HSE06 run on CaRhGeSi2 (space group I4mm), on the lattice of SrRhGeSi2 finished: calculated band gap = 0.0 eV
PBEsol run on NbSe (space group P6₃/mmc) finished: calculated band gap = 0.0 eV
HSE06 run on ZrAg₄Te₃S (space group Cm) finished: calculated band gap = 2.1 eV
HSE06 run on Au₉Pt₂Li (space group P3̄m1) finished: calculated band gap = 0.0 eV
PBEsol run on Tl₃AsSe₃ (space group R3m) finished: calculated band gap = 0.3 eV [experimental value: band gap 1.3 eV]
r2SCAN+D3(BJ) run on Hf2Zr2S3Se5 (space group P3m1) finished: calculated band gap = 0.6 eV
r2SCAN run on Pb₃Zn₂BaS₆ (space group C2/m) finished: calculated band gap = 1.2 eV
HSE06 run on Ga3AlP4 (space group P-4m2), +1.5% biaxial strain in the (001) plane finished: calculated band gap = 2.1 eV
HSE06 run on ordered Ba₀.₅Sr₀.₂₅Ca₀.₂₅Se (space group P2/m) finished: calculated band gap = 2.8 eV
BEEF-vdW run on Zr2TiSSe5 (space group Cm), at 2 GPa (remark: doubtful: the gap is so narrow that the bands may be crossed or inverted) finished: calculated band gap = 0.0 eV
r2SCAN run on Ga₂InAlN₃As (space group Cm) finished: calculated band gap = 0.5 eV
PBEsol run on MoSiB₄ (space group Immm), on the lattice of MoAlB4 finished: calculated band gap = 0.0 eV
PBEsol+DMFT run on HfTa2NbC4 (space group P4/mmm) finished: calculated band gap = 0.0 eV
HSEsol run on ordered LiBeP₀.₅As₀.₅ (space group P4mm) finished: calculated band gap = 1.6 eV
DD-r2SCANH run on rock-salt BaO (space group Fm-3m), +1% biaxial strain in the (001) plane, other dimensions held finished: calculated band gap = 4.2 eV [experimental value: unstrained BaO (Fm-3m): band gap 3.8 eV]
r2SCAN+rVV10 run on Au₅Mn (space group Cmmm), on the lattice of MnPd5 finished: calculated band gap = 0.0 eV
TASK run on HfZrS4 (space group P-3m1) finished: calculated band gap = 1.6 eV
HSE06 run on KNaSnF6 (space group P312) finished: calculated band gap = 7.9 eV
WC run on AlBN₂ (space group Pmn2₁) finished: calculated band gap = 4.2 eV
HISS run on AgNb (space group P4/nmm) finished: calculated band gap = 0.0 eV
optPBE-vdW run on CGe2Si5 (space group R3m) finished: calculated band gap = 0.0 eV
rVV10 run on ordered MoSe₀.₂₅Te₁.₇₅ (space group Cm) finished: calculated band gap = 0.6 eV
LDA run on Cd₃BeSe₂Te₂ (space group Pmm2), on the lattice of BeHg3Se2Te2 finished: calculated band gap = 0.4 eV
HSE06 run on ordered MgS₀.₅Te₀.₅ (space group P3m1) finished: calculated band gap = 2.4 eV